[r²SCAN+rVV10] Pa2OBr8 in No. 71: calculated band gap Eg = 2.2 eV
[r²SCAN] ZnAuIrMg in No. 47: width of the energy range where the principal components of Re ε differ in sign = 0.00 eV, interband ε2 averaged over 800–2500 nm = 28
[r²SCAN] NiMo4Ta5 in No. 123: volume per atom = 16 Å3/atom
[r²SCAN] Cu5PdSi2 in No. 71: Pd 4d PDOS at EF (states/eV/Pd atom) = 0.23, Cu 3d PDOS at EF (states/eV/Cu atom) = 0.11, Si 3p PDOS at EF (states/eV/Si atom) = 0.40
[r²SCAN] bismuth scandate in No. 148: Bi 6s orbital occupancy per atom = 1.8, centre of gravity of the occupied Bi 6s states with respect to the top of the valence band = -8.48 eV, Bi 6p orbital occupancy per atom = 1.3, centre of gravity of the occupied Bi 6p states with respect to the top of the valence band = -4.15 eV, Sc 3d orbital occupancy per atom = 1.2, centre of gravity of the occupied Sc 3d states with respect to the top of the valence band = -3.12 eV
[r²SCAN] GaCoLa2C in No. 123: CIE 1976 lightness = 79, CIELAB a* = 3, CIELAB b* = 4, C*ab = 5
[r²SCAN] AlBa3N3 in No. 14: volume per atom = 20 Å3/atom
[r²SCAN+U] SnMnZnO4 in No. 74: Mn NQCC (absolute value) = 26.2 MHz, frequency of the uppermost Mn NQR line = 7.70 MHz, EFG tensor eigenvalue Vzz for Sn = -9.71 ×10²¹ V/m², asymmetry parameter of the electric field gradient at Sn = 0.66
[r²SCAN] Sc3PdPtIn3 in P-6: formation energy from the elements = -0.9 eV per atom
[r²SCAN] AlNi4As3 in No. 187: volume per atom = 14 Å3/atom
[r²SCAN] GaFe3Zr3Ge2 in No. 189: net magnetic moment μ = 0.0 μB per atom
[r²SCAN+U] chromium difluoride in No. 14: stiffness matrix element C11 = 94.8 GPa, stiffness matrix element C12 = 50.1 GPa, stiffness matrix element C13 = 58.5 GPa, stiffness matrix element C22 = 77.2 GPa, stiffness matrix element C23 = 63.9 GPa, stiffness matrix element C33 = 93.8 GPa
[r²SCAN+U] VZrBa2O6 in No. 139: net magnetic moment μ = 0.0 μB per atom
[r²SCAN+U] cobalt(II) carbonate in No. 63: mh* along c = 6.3 m_e, hole eff. mass (a direction) = 6.4 m_e, effective hole mass parallel to b = 20 m_e
[r²SCAN shifted to the HSE06 gap] sodium phosphide in No. 185: long-wavelength index of refraction = 2.58, high-frequency dielectric constant = 6.64, refractive index n (λ = 589 nm) = 2.93, birefringence Δn at long wavelengths = 0.064, birefringence (λ = 589 nm) = 0.225, lowest photon energy with direct absorption coefficient α_dir ≥ 1 μm⁻¹ = 1.12 eV
[r²SCAN+rVV10] HgBaK2Sb2 in No. 26: DOS(EF) (with SOC) = 0.008 per eV per atom